HSE06 hybrid DFT run on amorphous SiO2 on an amorphous InGaZnO4 substrate (structural model 2), O atom (bonded to 1 H at 0.97 Å, 2 In at 2.14 to 2.20 Å and 1 Zn at 2.21 Å; bonded to the added H; 0.6 Å into the amorphous InGaZnO4 from the interface) at a Ga vacancy with added H (charge -2; 1.1 Å into the amorphous InGaZnO4 from the interface) in a stack (remark: one small model of the interface; includes a wider rearrangement of the stack; atoms move off their sites) finished: intrinsic-atomic-orbital (IAO) charge of O (ground state) = -0.84 e
r2SCAN + harmonic transition-state theory run on Pd2Si [P-62m], interstitial helium (He(i)) diffusion, along the easiest direction in the (001) plane, He gas at 1 bar, solution kept dilute, compounds not allowed to form (remark: not checked against measurements) finished: log10 of the permeability in atoms/(m s) (100 °C) = -38.7, log10 of the permeability in atoms/(m s) (400 °C) = -14.3, log10 of the permeability in atoms/(m s) (800 °C) = -3.0
r2SCAN meta-GGA run on MgAl2O4 spinel, antimony incorporated on the aluminum sublattice finished: distance from the Sb atom to its nearest neighbour, O (charge -4) = 2.28 Å, displacement of the Sb atom from the lattice site (charge -4) = 0.07 Å
HSE06 ΔSCF on r2SCAN+rVV10 geometries run on hydroxylated bixbyite Y2O3(111) surface with 3.1 bridging OH groups per nm², O atom (in CHO2; bonded to C, and to 2 Y of the surface) of reacted HCOOH (split into CHO2 (on Y) and H (on O)), adsorption density 0.52 nm⁻² (remark: not checked against measurements; other products may be lower) finished: core-level O 1s binding-energy shift (relative to O bonded to C in gaseous HCOOH) = -2.82 eV
rev-vdW-DF2 run on gaseous Mg(C12H27N2Si)2 (C12H27N2Si has SMILES CC(C)(C)[N-][Si](C)(C)CN1CCCCC1), from the crystal with space group P21/c, 4 formula units per primitive cell finished: dipole moment = 3.67 D, mean Mg-N bond length = 2.145 Å
r2SCAN+rVV10//rev-vdW-DF2 run on SiCl4(ads) on Si-terminated t-WSi2(112) (F precoverage = 14.5 nm⁻²), slab area 1.24 × 10⁻¹⁴ cm² per cell (remark: the same calculation in rev-vdW-DF2 missed its lab check on clean surfaces; the surface itself rearranges; the layer rearranges into a lower form than its reference; the layer has a lower arrangement that the search missed; may include a further rebuilding of the surface) finished: adsorption energy (negative if bound) = -0.40 eV, change in adsorption energy from the clean surface (positive if weaker) = 0.02 eV
r2SCAN on r2SCAN+rVV10 geometries run on H/Si(111) (1 ML, one H on each top Si), O atom (in C3H7O; bonded to C, and to Si of the surface) of reacted acetone (turned into C3H7O (with H from the slab, on Si)), adsorption density 0.87 nm⁻² (remark: other products may be lower) finished: Bader charge of O (ground state) = -1.39 e, Bader charge of O (with the core hole, counting its charge) = -0.81 e, adsorbate's gain of Bader electrons with the core hole (which overstates the charge transfer) = 0.21
DFT-LDA run on MoSSe bilayer sliding from AbA BcB to AbA CaC stacking, lower layer S-Mo-Se and upper layer Se-Mo-S from the bottom, in-plane lattice strained -2% along both axes, site letters run upward, cations lowercase and anions uppercase (remark: not checked against measurements; the LDA lacks long-range dispersion) finished: interlayer binding energy = 11.96 meV/Å²